Nb2AsP (Pc) (+3.6% shear strain between [100] and [010]) was studied in DFT (PBEsol), where its elastic strain energy equals 5.068 meV/atom and its shear stress equals 2.794 GPa.